Calculated properties

DFT (r2SCAN) run on CoAl3 (P4/mmm), +1.6% biaxial strain in the (001) plane finished: volume = 14.0 Å³ per atom
DFT (LDA) run on BiNbTe4 (Pmn21) finished: calculated band gap = 0.00 eV